Computed values

Task: estimate the TASK result for near-interface C interstitial in the nitrided SiO2/4H-SiC(11-20) stack (interface 2, site 0.9 Å inside 4H-SiC, bonding (1C, 2Si) at +2 and 4Si at -2) (remark: one site in one model; one charge is only metastable; the defect moves or rebonds away from this site; its depth differs with its charge; the same calculation in HSE06 missed its lab check).
Answer: defect level (+2/+1) above E_V of 4H-SiC -0.47 eV